peracetic-acid oxidation of the Si-C linkage in Si(OH)F2-CH2SiH3, a molecular model of SiC or SiCO, in aqueous solution, reactants plus 3 explicit H2O, etchant conc. 1 M, multistep oxidative route / PBE0-D3(BJ)/SMD//B3LYP-D4 (remark: this method missed its lab check) / Gibbs energy of the reactant complex relative to the separated reactants (25 °C) 17.8 kJ/mol / Gibbs energy of the first intermediate relative to the separated reactants (adduct, 25 °C) 54.1 kJ/mol / Gibbs energy of the second transition state relative to the separated reactants (Si-O forms and H transfer, 25 °C) 80.5 kJ/mol / Gibbs energy of the second intermediate relative to the separated reactants (adduct, 25 °C) 47.9 kJ/mol / Gibbs energy of the third transition state relative to the separated reactants (C-O forms, Si-C breaks and O-O breaks, 25 °C) 113.3 kJ/mol / Gibbs energy of the product complex relative to the separated reactants (25 °C) -290.9 kJ/mol
aqueous cleavage of the Si-Si bond of SiH(OSiH3)2-SiH3 (a cluster model of silicon's native oxide) by water (helped by H3PO4), extra explicit waters: 3, etchant: 1 M, mechanism: associative / PBE0-D3(BJ)/SMD//B3LYP-D4 (remark: this method missed its lab check) / Gibbs energy of the reactant complex relative to the separated reactants (25 °C) 29.6 kJ/mol / Gibbs energy of the first transition state relative to the separated reactants (Si-O forms and H transfer, 25 °C) 84.6 kJ/mol / Gibbs energy of the intermediate relative to the separated reactants (adduct, 25 °C) 70.4 kJ/mol / Gibbs energy of the second transition state relative to the separated reactants (Si-Si breaks and 2 H transfers, 25 °C) 107.2 kJ/mol / Gibbs energy of the product complex relative to the separated reactants (25 °C) -71.7 kJ/mol
H3O⁺-assisted Si–O bond scission by aqueous H3PO4 in the Si(OH)3–OB(OH)2 cluster model of borosilicate glass, explicit solvation by 3 extra waters, 1 molar etchant in preassociated form, associative channel / r2SCAN-D4/SMD//B3LYP-D4 (remark: this method missed its lab check) / Gibbs energy of the reactant complex relative to the separated reactants (25 °C) 22.1 kJ/mol / Gibbs energy of the first transition state relative to the separated reactants (Si-O forms, 25 °C) 56.5 kJ/mol / Gibbs energy of the first intermediate relative to the separated reactants (adduct, 25 °C) 42.7 kJ/mol / Gibbs energy of the second transition state relative to the separated reactants (H transfer, 25 °C) 55.3 kJ/mol / Gibbs energy of the second intermediate relative to the separated reactants (adduct, 25 °C) 54.1 kJ/mol / Gibbs energy of the third transition state relative to the separated reactants (Si-O breaks, 25 °C) 59.5 kJ/mol
cleavage of the Hf–O bond by H3PO4 in water for the Hf(OH)3-OHf(OH)3 cluster model of HfO2, no extra explicit H2O, [etchant] = 1 M, pathway where the new group coordinates to the metal first / PBE0-D3(BJ)/SMD//B3LYP-D4 (remark: this method missed its lab check; includes the metal's uptake of water; the metal may hold too few waters; forms with a further bridge, which can be much lower, were left out) / Gibbs energy of the reactant complex relative to the separated reactants (25 °C) -31.9 kJ/mol / Gibbs energy of the first intermediate relative to the separated reactants (with the bond whole and a new group other than water on the metal, 25 °C) -30.6 kJ/mol / Gibbs energy of the second intermediate relative to the separated reactants (with the bond whole and a new group other than water on the metal, 25 °C) -81.7 kJ/mol / Gibbs energy of the third intermediate relative to the separated reactants (with the bond whole and a new group other than water on the metal, 25 °C) -54.6 kJ/mol / Gibbs energy of the fourth transition state relative to the separated reactants (Hf-O forms, 25 °C) -42.8 kJ/mol / Gibbs energy of the fourth intermediate relative to the separated reactants (with the bond whole and a new group other than water on the metal, 25 °C) -80.8 kJ/mol
oxidative attack of ClO⁻ on the Si–Si bond of the SiH(SiH3)F–SiH3 cluster model of Si in water, reactants plus 3 explicit H2O, etchant conc. 1 M, multistep oxidative route / DLPNO-CCSD(T)/CBS//B3LYP-D4 plus ωB97M-V/SMD solvation (remark: this method missed its lab check) / Gibbs energy of the reactant complex relative to the separated reactants (25 °C) 27.3 kJ/mol / Gibbs energy of the intermediate relative to the separated reactants (adduct, 25 °C) 1.9 kJ/mol / Gibbs energy of the second transition state relative to the separated reactants (Si-O forms, Si-Si breaks and O-Cl breaks, 25 °C) 31.8 kJ/mol / Gibbs energy of the product complex relative to the separated reactants (25 °C) -491.0 kJ/mol
the aqueous cleavage of the Si-H bond of SiH(NH2)2-H (a cluster model of hydrogen-rich nitride or polysilazane) by HF, 3 further explicit waters, etchant at 1 mol/L, associative path / LC-ωPBE-D3(BJ)/SMD//B3LYP-D4 (remark: this method missed its lab check) / Gibbs energy of the reactant complex relative to the separated reactants (25 °C) 4.7 kJ/mol / Gibbs energy of the first transition state relative to the separated reactants (Si-F forms, 25 °C) 17.5 kJ/mol / Gibbs energy of the first intermediate relative to the separated reactants (adduct, 25 °C) -49.2 kJ/mol / Gibbs energy of the second transition state relative to the separated reactants (Si-O forms and 2 H transfers, 25 °C) 19.1 kJ/mol / Gibbs energy of the second intermediate relative to the separated reactants (adduct, 25 °C) -70.8 kJ/mol / Gibbs energy of the third transition state relative to the separated reactants (Si-H breaks and H transfer, 25 °C) 16.3 kJ/mol
cleavage of the Sn–O bond by H3PO4 in water for the Sn(OH)3-OSn(OH)3 cluster model of SnO2, 1 supplementary explicit water, [etchant] 1 mol/L, the new group coordinating to the metal as the first step / ωB97M-V/C-PCM//B3LYP-D4 (remark: this method missed its lab check; includes the metal's uptake of water; the metal may hold too few waters; forms with a further bridge, which can be much lower, were left out) / Gibbs energy of the reactant complex relative to the separated reactants (25 °C) -13.8 kJ/mol / Gibbs energy of the first intermediate relative to the separated reactants (with the bond whole and a new group other than water on the metal, 25 °C) -85.1 kJ/mol / Gibbs energy of the second transition state relative to the separated reactants (H transfer, 25 °C) -47.9 kJ/mol / Gibbs energy of the second intermediate relative to the separated reactants (with the bond whole and a new group other than water on the metal, 25 °C) -64.7 kJ/mol / Gibbs energy of the product complex relative to the separated reactants (25 °C) -14.1 kJ/mol
reaction in water of the OH⁻ anion with the silicon nitride model compound SiF3-NHSiH3 to break the Si–N bond, no additional explicit H2O molecules, 1 mol/L etchant, associative route / r2SCAN-D4/SMD//B3LYP-D4 (remark: this method missed its lab check; with so few waters the separated reactants lie too high, so the etchant seems too reactive) / Gibbs energy of the reactant complex relative to the separated reactants (25 °C) -52.4 kJ/mol / Gibbs energy of the first transition state relative to the separated reactants (Si-O forms and H transfer, 25 °C) 1.2 kJ/mol / Gibbs energy of the intermediate relative to the separated reactants (adduct, 25 °C) -134.0 kJ/mol / Gibbs energy of the second transition state relative to the separated reactants (Si-N breaks and H transfer, 25 °C) -29.6 kJ/mol / Gibbs energy of the product complex relative to the separated reactants (25 °C) -110.6 kJ/mol
Sn–N bond scission by HF(aq) in the SnF3-NHSn(OH)3 cluster model of an oxidized Sn nitride surface, microsolvated by 3 extra waters, 1 mol/L etchant, metal binds the entering ligand first / r2SCAN-D4/SMD//B3LYP-D4 (remark: this method missed its lab check; includes the metal's uptake of water; the metal may hold too few waters; forms with a further bridge, which can be much lower, were left out) / Gibbs energy of the reactant complex relative to the separated reactants (25 °C) -170.9 kJ/mol / Gibbs energy of the first transition state relative to the separated reactants (Sn-F forms and 2 H transfers, 25 °C) -106.4 kJ/mol / Gibbs energy of the intermediate relative to the separated reactants (with the bond whole and a new group other than water on the metal, 25 °C) -209.3 kJ/mol / Gibbs energy of the product complex relative to the separated reactants (25 °C) -218.5 kJ/mol
cleavage of the Si–O bond by H3PO4 in water for the Si(OH)2F-OSiH3 cluster model of SiO2, extra explicit waters: 4, etchant: 1 M, mechanism: associative / r2SCAN-D4/SMD//B3LYP-D4 (remark: this method missed its lab check) / Gibbs energy of the reactant complex relative to the separated reactants (25 °C) 7.9 kJ/mol / Gibbs energy of the first transition state relative to the separated reactants (Si-O forms, 25 °C) 33.9 kJ/mol / Gibbs energy of the intermediate relative to the separated reactants (adduct, 25 °C) 16.9 kJ/mol / Gibbs energy of the second transition state relative to the separated reactants (Si-O breaks and H transfer, 25 °C) 56.2 kJ/mol / Gibbs energy of the product complex relative to the separated reactants (25 °C) 24.2 kJ/mol
peracetic acid (PAA) oxidation of the Si–Si bond of the Si model cluster Si(OH)3–SiH(SiH3)2 in aqueous solution, reactants plus 3 explicit H2O, etchant conc. 1 M, multistep oxidative route / PBE0-D3(BJ)/SMD//B3LYP-D4 (remark: this method missed its lab check) / Gibbs energy of the reactant complex relative to the separated reactants (25 °C) 9.3 kJ/mol / Gibbs energy of the first transition state relative to the separated reactants (Si-O forms and H transfer, 25 °C) 67.5 kJ/mol / Gibbs energy of the first intermediate relative to the separated reactants (adduct, 25 °C) 55.9 kJ/mol / Gibbs energy of the second intermediate relative to the separated reactants (adduct, 25 °C) 44.3 kJ/mol / Gibbs energy of the third transition state relative to the separated reactants (Si-O forms, Si-Si breaks, O-O breaks and H transfer, 25 °C) 55.7 kJ/mol / Gibbs energy of the product complex relative to the separated reactants (25 °C) -498.3 kJ/mol
Si–N bond cleavage in Si(CH3)3-NHSiH3 (SiCN cluster model) by HF2⁻ and NH4⁺ in aqueous solution, 3 extra explicit H2O, [preassociated etchant] = 1 M, direct route, no adduct / PBE0-D3(BJ)/SMD//B3LYP-D4 (remark: this method missed its lab check) / Gibbs energy of the reactant complex relative to the separated reactants (25 °C) 23.9 kJ/mol / Gibbs energy of the transition state relative to the separated reactants (Si-F forms and Si-N breaks, 25 °C) 67.2 kJ/mol / Gibbs energy of the product complex relative to the separated reactants (25 °C) -8.4 kJ/mol